Crystal  Case  Functional  Remark  Oxygen K-edge photoabsorption onset (defined by σ reaching 0.25 Mb) [eV]  O K-edge XAS intensity-weighted average energy (IWAE, 528–548 eV) [eV]  Energy of the 1st of 3 peaks in the oxygen K-edge X-ray absorption spectrum [eV]  O K-edge XAS peak position (peak 2 of 3) [eV]  O K-edge absorption peak energy (3rd of 3 peaks) [eV]
amorphous InGaZnO4 of low density (4.75 g/cm³)  O atom (neighbours Zn at 1.84 Å (which has 3 O), Ga at 1.86 Å (4 O), Zn at 2.00 Å (4 O)), defect-free, quenched sample 8, 1 eV broadening, energy scale calibrated to ZnO's measured peak  r2SCAN with half a core hole  such values missed their lab check; a learned potential made the glass  532.08  538.85  534.7  538.9  546.8